originally bare AlN(10-10) in which 6.5 N per nm² were replaced by 3 F apiece, surface unit cell of 0.93 nm² by r2SCAN+rVV10 (remark: a rebuilt layer, which a real surface needn't reach) → shift of the vacuum level from the unmodified surface (against the potential deep in the slab) 1.96 eV
clean TiN(100), surface Ti atom (bonded to 5 N, and to Cl of the adsorbate; 0.1 Å below the adsorbate-free surface's top heavy atom; one of 2 alike) beside the adsorbed product of the step HfCl3* → HfCl2* + Cl* (earlier: HfCl4 dissociates at its bond to Cl), adsorbed at a surface density of 0.86 × 10¹⁴ per cm² by RPBE ΔSCF on r2SCAN+rVV10 geometries (remark: its lab check passed, but had no case like this; the product may have lower forms) → core-level Ti 2p3/2 binding-energy shift (relative to the substrate's own line) 0.04 eV
reactant complex of the gas-phase protolysis Al(CH3CH(CH3)O)(CH3)2 + HCOOH → Al(HCOO)(CH3)2 + CH3CH(CH3)OH, spin multiplicity 1 by ωB97M-V//ωB97X-D3(BJ) (remark: not checked against measurements) → enthalpy at 298 K relative to the separated reactants -42.8 kJ/mol
TaC (Fm-3m), dissolved Co, rich limits set by the pure elements or spontaneous vacancies, ignoring other compounds by r²SCAN (remark: this method missed its lab check) → equilibrium activation energy of diffusion by Ta vacancies, from its most stable site (Ta-rich) 6.89 eV, equilibrium activation energy of diffusion by C vacancies, from its most stable site (Ta-rich) 2.84 eV, equilibrium activation energy of diffusion by Ta vacancies, from its most stable site (C-rich) 6.26 eV, equilibrium activation energy of diffusion by C vacancies, from its most stable site (C-rich) 4.73 eV
RuO4 adsorbed on Ru(0001) precovered with 7.9 NH per nm², 1.02 nm² cell by rev-vdW-DF2 (remark: this method missed its lab check on clean surfaces; the layer rearranges into a higher form than its reference, and a lower one may exist; an adsorbed state may be short-lived) → adsorption energy (negative if bound) -3.51 eV
beta-Si$_{3}$N$_{4}$, defect pair of P replacing Si and P replacing Si, charge 0, atom: P with 4 N at 1.54 to 1.70 Å, part of the defect by r2SCAN ΔSCF (remark: such values missed their lab check, which had only other elements) → core-level P 2p binding-energy shift (relative to P on Si's site at charge +1) -1.48 eV, initial-state part of the P 2p shift (relative to P on Si's site at charge +1) -1.52 eV, final-state (screening) part of the P 2p shift (relative to P on Si's site at charge +1) 0.04 eV
SiMe2(NMe2)2 adsorbed on bare W(110), coverage 0.88 per nm², reacted: split into SiC5H15N2 (on W) and CH3 (on W), 1 Si-C bond opened by r2SCAN+rVV10 (remark: this method missed its lab check; other products may be lower) → reactive adsorption energy from the gas (negative if exothermic) -3.03 eV
gaseous Al(NCO)⁺, doublet, cation of: (isocyanato)aluminium by ωB97X-D3(BJ) → Al-N distance 1.684 Å
gaseous Sn(C4H10Se)2Cl4 (C4H10Se has SMILES CC[Se]CC), from the crystal with space group P21/c, 2 formula units per primitive cell by rev-vdW-DF2 → dipole moment 1.32 D, lowest harmonic wavenumber 17 cm-1, mean Sn-Cl bond length 2.448 Å, mean Sn-Se bond length 2.787 Å
anatase (TiO$_{2}$), Mn replacing Ti, charge-state-specific ground-state geometry by r²SCAN (remark: not checked against measurements) → relaxation volume (charge -2, Fermi level at the valence band top) 5.5 Å³, relaxation volume (charge -2, Fermi level at the conduction band bottom) 6.6 Å³
CH$_{3}$C(C)CH$_{2}$* dissociation to CH$_{2}$CC* + CH$_{3}$* on RuAl(100)-Al by r2SCAN+rVV10//rev-vdW-DF2 (remark: not checked against measurements) → reaction energy (each species adsorbed separately) 0.48 eV
gas-phase silylation reaction Ti(CH$_{3}$)Cl$_{3}$ + SiH$_{4}$ → Ti(SiH$_{3}$)Cl$_{3}$ + CH$_{4}$ by transition-state theory with Eckart tunneling on ωB97M-V//ωB97X-D3(BJ) (remark: not checked against measurements) → log10 of the rate constant in cm³ molecule⁻¹ s⁻¹ (100 °C, high-pressure limit) -30.7, log10 of the rate constant in cm³ molecule⁻¹ s⁻¹ (200 °C, high-pressure limit) -27.0, log10 of the rate constant in cm³ molecule⁻¹ s⁻¹ (300 °C, high-pressure limit) -24.5, log10 of the rate constant in cm³ molecule⁻¹ s⁻¹ (400 °C, high-pressure limit) -22.8
GaAs (F-43m), slip by 1/2[1-10] on (111), on the shuffle plane, slip plane compressed equibiaxially by 2% by HSE06 on r2SCAN geometries (remark: not checked against measurements) → unstable stacking fault energy (also relaxed sideways) 1206 mJ/m²
gaseous Au(CNMe), name: (methyl isocyanide)gold by ωB97X-D3(BJ) → zero-point energy 1.265 eV, lowest harmonic wavenumber 33 cm-1, highest harmonic wavenumber 3179 cm-1
dissociation of gaseous RhCl(PF$_{3}$) into RhCl and PF$_{3}$ by PBE0-D3(BJ)//ωB97X-D3(BJ) (remark: not checked against measurements; a ground state's spin is unsure) → bond dissociation energy at 0 K 1.90 eV
a-SiO$_{2}$ with 4.1 OH/nm², etch step (*O)2SiF2 + HF(g) + HF(g) → (*O)SiF3 + *OH + HF(g) (HF breaking the Si-O back bond, with a second HF as the proton's relay), initial Si site coordination: 2 F at 1.58/1.58 Å + 2 O at 1.59/1.61 Å, A$_{cell}$ = 1.45 nm² by transition-state theory on ωB97M-V//r2SCAN+rVV10 with a CCSD(T) cluster correction (remark: r2SCAN+rVV10 missed its lab check on barriers; one patch of a glass that a learned potential made; one site of one small amorphous model; the reference surface relaxed to a lower form; the surface is metastable, as it has a lower form) → log10 of the rate constant of crossing the barrier in s⁻¹ (from the adsorbed state, 25 °C) -5.0, log10 of the rate constant of crossing the barrier in s⁻¹ (from the adsorbed state, 250 °C) 1.9, log10 of the rate constant of crossing the barrier in s⁻¹ (from the adsorbed state, 600 °C) 5.5
reaction in water with HF and Ta(O)(OH)$_{2}$(OTa(O)(OH)$_{2}$) as reactants and Ta(O)F(OH)$_{2}$ and Ta(O)(OH)$_{3}$ as products, 1 M in pure H2O, no dissociation, no explicit solvent waters by PBE0-D3(BJ)/SMD//B3LYP-D4 (remark: checked against only a few measurements; the continuum hydrates HF too weakly) → Gibbs energy of reaction at 25 °C -24.6 kJ/mol
amorphous Ga2O3, O atom (bonded to 3 Ga at 1.86 to 1.94 Å) (the lower in coupling of 2 such), defect-free, quenched sample 4 by r2SCAN with semicore states (remark: such values missed their lab check; a learned potential made the glass) → quadrupole coupling C_Q of ¹⁷O 5.88 MHz
non-crystalline In–Ga–Zn oxide with [In]:[Ga]:[Zn] = 1:3:6, Zn atom (neighbours O at 1.93, 1.97 and 2.06 Å; nearest metal Ga at 2.97 Å; 1.91 Å from the defect) at an O vacancy (charge +1; the missing O was bonded to 1 Ga and 3 Zn; nearest metals Ga at 1.8 Å, Zn at 1.9 Å, Zn at 2.3 Å, Zn at 2.7 Å and Zn at 3.0 Å) by LAK on r2SCAN geometries (remark: a learned potential made the glass; this form is never the stable one in HSE06) → net s spin on the atom (in its PAW sphere) 0.027 electrons, net p spin on the atom (in its PAW sphere) 0.037 electrons, net d spin on the atom (in its PAW sphere) 0.013 electrons
two-atom system of uncharged Cd and Hg in free space, energies in the center-of-mass system, classical scattering by the repulsive branch of the lowest state identified by scalar-relativistic PBE0 (remark: not checked against measurements) → momentum-transfer cross section (at 100 eV) 5.87 Å², momentum-transfer cross section (at 300 eV) 3.81 Å², momentum-transfer cross section (at 1000 eV) 2.18 Å², momentum-transfer cross section (at 3000 eV) 1.22 Å²
InAs (F-43m) with Ge on 6.25% of the As sites (1.1×10²¹ cm⁻³), periodic array of neutral dopants, at the undoped r2SCAN+rVV10 lattice, no spin-orbit coupling by LAK on r2SCAN geometries (remark: not checked against measurements) → Fermi level below the valence band edge 0.235 eV, Fermi level below the conduction band edge 0.768 eV
gaseous AlH3, name: aluminium trihydride by B2GP-PLYP-D3(BJ)//ωB97X-D3(BJ) (remark: not checked against measurements) → vertical electron affinity 0.09 eV, adiabatic electron affinity 0.27 eV, anion vertical detachment energy 0.86 eV
diamond cubic Si (Fd-3m), Re on Si's site, net spin 2 μB at charge +1 and 1 μB at charge 0 by HISS (remark: such values missed their lab check) → relaxation energy (charge +1, from the geometry of charge 0) 0.07 eV, Huang Rhys factor (charge +1, from the geometry of charge 0) 1.8, effective phonon energy (charge +1, along the +1/0 configuration coordinate) 37 meV, relaxation energy (charge 0, from the geometry of charge +1) 0.07 eV, Huang Rhys factor (charge 0, from the geometry of charge +1) 1.8, effective phonon energy (charge 0, along the +1/0 configuration coordinate) 39 meV
gas-phase reaction ZnH(nPr) → ZnH2 + propene by CCSD(T)//PBE0-D3(BJ) (remark: not checked against measurements) → activation enthalpy at 298 K (one step) 173.3 kJ/mol
intermediate in the gas-phase ligand-exchange reaction Ta(CH$_{3}$)$_{3}$Cl$_{2}$ + BH$_{3}$ → TaH(CH$_{3}$)$_{3}$Cl + BH$_{2}$Cl, S = 0, new bonds formed and old bonds not yet broken by ωB97M-V//ωB97X-D3(BJ) (remark: not checked against measurements) → enthalpy at 298 K relative to the separated reactants -74.0 kJ/mol
clean Si0.5Ge0.5(001)-2×1, band of the umbrella of GeH3 bonded to Si (one mode per cell) at the reacting site after the step GeH4(g) → GeH3* + H* (at the two atoms of one dimer (bare Si and bare Si)), 2.5 nm² supercell by GGA-PBEsol (remark: not checked against measurements; the product may have lower forms; rough, from few k-points) → infrared intensity (per cell, summed over both in-plane directions) 130 km/mol
t-HfO$_{2}$ (112) slab in vacuum (P42/nmc, 8 cation layers), Miller indices refer to a 3.6 × 3.6 × 5.2 Å cell, 1 O per 36 Å² cell on each surface replaced by 2 Cl each by r2SCAN+rVV10 (remark: the same calculation in HSE06 missed its lab check; it may have no barrier to the lower form; only metastable; the k-mesh can miss a band edge) → ionisation energy (from the bulk band edge, mean of both faces) 9.55 eV
gas-phase reaction Ta(NEt)(OiPr)3 → Ta(NEt)(OiPr)2 + OiPr by a collision-limit estimate on CCSD(T)//PBE0-D3(BJ) (remark: not checked against measurements) → log10 of an upper bound on the high-pressure rate constant in s⁻¹ (200 °C) -33.3, log10 of an upper bound on the high-pressure rate constant in s⁻¹ (300 °C) -23.7, log10 of an upper bound on the high-pressure rate constant in s⁻¹ (400 °C) -17.0
reaction Rh(Cp)* → Rh* + (Cp)* on Si-terminated MnP-type RhSi(011) (axes b < a < c) by optB88-vdW//rev-vdW-DF2 (remark: the same calculation in rev-vdW-DF2 missed its lab check; DFT didn't follow the whole path) → activation barrier from the adsorbed reactant 1.71 eV
MoO2Cl2 adsorbed on Si-terminated tetragonal MoSi2(112) by rev-vdW-DF2 (remark: some starts fell apart, so it may be short-lived) → shortest bond from adsorbate Mo to surface Mo 2.47 Å, shortest bond from adsorbate Mo to surface Si 2.70 Å, shortest bond from adsorbate O to surface Si 1.66 Å, longest Mo-Cl bond length within the adsorbate 2.39 Å, longest Mo-O bond length within the adsorbate 1.97 Å
gaseous Al(OiPr)⁺, doublet, cation of: isopropoxoaluminium by ωB97X-D3(BJ) → Al-O distance 1.597 Å
Ca-Ta co-doped h-BN-like AlN (4.17% Ca, 2.08% Ta of cation sites), constrained to be planar, fully relaxed Al$_{45}$Ca$_{2}$TaN$_{48}$ supercell, one special quasi-random structure by r²SCAN (remark: not checked against measurements) → energy relative to the wurtzite phase 209.9 meV per formula unit